With PBE, we obtain for Hf4ZrCN4 (space group R3m) (+2% biaxial strain in the (0001) plane, other dimensions held) a density of states within about 0.2 eV of the Fermi level of 0.321 states/eV per atom and a mean in-plane stress, positive in tension of 11.14 GPa.

Calculations on potassium aluminium molybdate (space group P-3m1) (at 1.5 GPa) with CHGNet 0.3.0 (machine-learned potential) yield a volume of 16.0 Å³ per atom.

Calculations on ordered Mo₀.₅W₀.₅ (space group Pm-3m) (keeping the NbW lattice) with PET-OMat-S (machine-learned potential) yield a shear modulus (Hill average) of 108.6 GPa, a Young's modulus (Hill average) of 277.3 GPa, an elastic constant C11 of 378.5 GPa, an elastic constant C12 of 121.8 GPa, an elastic constant C44 of 97.06 GPa and a Poisson's ratio (Hill average) of 0.277.

Calculations on vacancy-ordered double perovskite Rb2SnBr6 (space group Fm-3m) (on the lattice of Rb2SnCl6) with HSE06@PBE yield a calculated band gap of 1.93 eV.

Calculations on α-caustic soda (space group Cmcm) (uniaxially strained by -0.5% along [100]) with HSEsol yield a calculated smallest direct gap of 4.422 eV.

Calculations on ordered In₀.₇₅Ga₀.₂₅As (space group P3m1) with PBE+D3(BJ) (remark: doubtful: it includes the strain energy of another functional's geometry) yield a formation energy of -0.16 eV per atom.

Calculations on Li₄In₂SbAs (space group P4/mmm) with PBEsol yield a volume of 18.6 Å³ per atom.

With GFN1-xTB (tight binding), we obtain for AlB₅N₆ (space group Cm) (ε_biax = +0.8% in the (001) plane) (remark: doubtful) a mean electron effective mass of 1.80 electron masses.

Calculations on CsKFe₄As₄ (space group Cmmm) (uniaxially strained by -2.25% along [100]) with PBE yield a volume of 21.0 Å³ per atom.

Calculations on MgHfSi2O7 (space group C2) (-1.2% biaxial strain in the (010) plane) with HSE06@PBE yield a calculated band gap of 6.58 eV.

With PBEsol, we obtain for Ba₄AlGa₃Si₄H₄ (space group P3m1) a lowest optical phonon at the zone centre (negative if imaginary) of 83.40 cm⁻¹.

With PBEsol, we obtain for ordered Hf₀.₅Zr₀.₅N (space group Pmmn) a density of 10.68 g/cm³ and a mean distance to the nearest neighbour of 2.249 Å.

Calculations on Eu₇Co₄InGe₁₂ (space group P4/m) with PBE+U yield a largest spin moment on one atom of 6.710 μB.

With SevenNet-0 (machine-learned potential), we obtain for ordered Sc₀.₆In₀.₄N (space group I4/mmm) (uniaxially strained by +0.75% along [001]) an energy relative to the unstrained cell of 0.504 meV/atom and a uniaxial stress, positive in tension of 1.756 GPa.

With SevenNet-0 (machine-learned potential), we obtain for Sr2PbTiO6 (space group P4/mmm) (remark: without LO-TO splitting) a highest zone-center phonon frequency of 723 cm⁻¹.

Calculations on Ga₂BP₃ (space group Imm2) (under biaxial strain of +3% in the (001) plane, other dimensions fixed) with HSE06@PBE yield a calculated smallest direct gap of 1.967 eV.